Simulation summary

According to DFT (r2SCAN), CuSe2Y (P2_1/c, monoclinic) has a volume of 21.1 Å³ per atom. At the DFT (r2SCAN) level, IrScTe (F-43m, cubic) shows a volume of 20.9 Å³ per atom. According to DFT (r2SCAN), As2CaCuSr (Cmc2_1, orthorhombic) has a volume of 24.4 Å³ per atom. At the DFT (r2SCAN) level, Pt5Rh3 (P4/mmm, tetragonal) shows a volume of 14.8 Å³ per atom. According to r2SCAN+U, F4NiSr (I4/mcm, tetragonal) has a volume of 14.1 Å³ per atom. At the DFT (r2SCAN) level, Sc2Ir5GeB2 (P4/mbm) shows a volume of 13.4 Å³ per atom. At the DFT (r2SCAN) level, RhWZn (P4/nmm, tetragonal) shows a volume of 14.3 Å³ per atom. At the DFT (r2SCAN) level, BaCrN4Th (P2_1/m, monoclinic) shows a volume of 17.0 Å³ per atom. At the DFT (r2SCAN) level, Co6RhSc12 (Im-3, cubic) shows a volume of 18.4 Å³ per atom. At the r2SCAN+U level, CaCrLi2O4 (I-42m, tetragonal) shows a volume of 10.8 Å³ per atom. According to r2SCAN+rVV10, AgI4LiNa2 (Pmn2_1, orthorhombic) has a volume of 37.9 Å³ per atom. According to DFT (r2SCAN), Co3RhSc4 (Pmmm, orthorhombic) has a volume of 15.8 Å³ per atom. According to DFT (r2SCAN), Co4SiY (Cmmm, orthorhombic) has a volume of 13.9 Å³ per atom. At the r2SCAN+rVV10 level, La7PS5 (Cmcm) shows a volume of 26.1 Å³ per atom. According to DFT (r2SCAN), Ag3LaMg2 (P4/mmm, tetragonal) has a volume of 20.8 Å³ per atom. At the DFT (r2SCAN) level, HfZn16 (Cmcm) shows a volume of 14.8 Å³ per atom. According to DFT (r2SCAN), AmCa2NbO6 (Pc, monoclinic) has a volume of 13.4 Å³ per atom. According to DFT (r2SCAN), AcH8La3 (Pm-3m, cubic) has a volume of 15.7 Å³ per atom. According to r2SCAN+U, FeKO8Se2 (R-3, rhombohedral) has a volume of 14.6 Å³ per atom. At the DFT (r2SCAN) level, Pd8AgGe2 (Immm) shows a volume of 15.3 Å³ per atom. According to DFT (r2SCAN), La3Cu3Al (Cmcm) has a volume of 23.1 Å³ per atom. According to DFT (r2SCAN), ScMgGa4 (Immm) has a volume of 17.7 Å³ per atom. According to r2SCAN+U+rVV10, Fe2InBr8 (Cm) has a volume of 30.9 Å³ per atom. According to DFT (r2SCAN), Li4PaU3S8 (R-3m) has a volume of 20.9 Å³ per atom. According to DFT (r2SCAN), LiMg4PdAu2 (R-3m) has a volume of 17.0 Å³ per atom. According to DFT (r2SCAN), CaHgO8S2 (P-3m1, trigonal) has a volume of 14.1 Å³ per atom. At the DFT (r2SCAN) level, AlCu (C2/m, monoclinic) shows a volume of 13.1 Å³ per atom. According to DFT (r2SCAN), Hf2Pd2Sn (P4/mbm, tetragonal) has a volume of 18.9 Å³ per atom. At the r2SCAN+rVV10 level, Cl6CuOs (C2/m, monoclinic) shows a volume of 22.8 Å³ per atom. According to DFT (r2SCAN), DyIrSi3 (I4mm, tetragonal) has a volume of 17.0 Å³ per atom. According to r2SCAN+rVV10, Cl4Cu2KLi (I222, orthorhombic) has a volume of 22.6 Å³ per atom. At the DFT (r2SCAN) level, BaIn (I4/mmm, tetragonal) shows a volume of 37.5 Å³ per atom.